Simulation summary

Crystal	Symmetry	Case	Functional	Remark	Result
BaSn2O3	Pca21	N substituting for O (site 2 of 3), 1 in 12	rMS-RPBEl	-	calculated maximum bandgap in the neighbourhood of the Fermi energy 1.018 eV
Ga4NAs2Sb	I-4	O substituting for N, 1 in 4	GGA-PBEsol	-	substitution energy -1.66 eV
HfNbCrN3	C2/m, #12	-	GGA-PBEsol	not the ground state	incompressibility 277 GPa
NbW2ReSe8	Imm2, #44	-	HSE06+D3(BJ)	-	calculated maximum bandgap in the neighbourhood of the Fermi energy 1.161 eV; calculated energy of the lowest unoccupied state relative to the highest occupied state 1.161 eV
HfTi4Te10	P-3m1, #164	-	r2SCAN+rVV10	-	density of states N(E) averaged over approximately E_F ± 0.4 eV 0.449 states/eV per atom
Y4O	Pm-3m, #221	-	DFT-LDA	-	density of states N(E) averaged over approximately E_F ± 0.4 eV 1.180 states/eV per atom
CaCu2GeSe4	I-42m, #121	-	HSE	-	calculated E_gap 1.79 eV
Hf5In	P-62m	Zr substituting for Hf (next to 10 Hf and 2 In), 1 in 30	r²SCAN	-	substitution energy -0.06 eV
Mo2VSe2Te4	P3m1, #156	bismuth atom occupying a selenium lattice site (Bi_Se) (site 1 of 2), 1 in 8	TM	-	largest on-site spin moment 1.168 μ_B
SrNi4In2	I4/mcm, #140	-	MACE-MPA-0 (machine-learned potential)	without LO-TO splitting	top zone-centre optical mode 231 cm-1
GaAlAs2	Imm2	(100) surface, 9.3 Å film	r²SCAN	-	average nearest-neighbour interatomic distance 2.456 Å; film thickness measured between the outermost atomic centers 9.487 Å; minimum interatomic distance 2.420 Å
RuPt6Pd	P4/mmm	Co substituting for Pd, 1 in 4	r²SCAN	-	spin polarization around the Fermi energy -2.15 %; largest on-site spin moment 2.280 μ_B
In2Ga2PAs3	P-4m2	Be substituting for Ga, 1 in 8	HSE	-	calculated maximum bandgap in the neighbourhood of the Fermi energy 1.030 eV; calculated energy of the lowest unoccupied state relative to the highest occupied state 0.000 eV
Hf3Ni2Si4	C2/m, #12	-	HISS+SOC	-	density of states N(E) averaged over approximately E_F ± 0.2 eV 0.225 states/eV per atom
VAl12	Im-3, #204	-	r²SCAN	-	cell parameter a 7.525 Å
Zr2SSeTe2	Pm	sheet, 1 layer	r2SCAN+rVV10+SOC	-	density of states N(E) averaged over approximately E_F ± 0.2 eV 0.151 states/eV per atom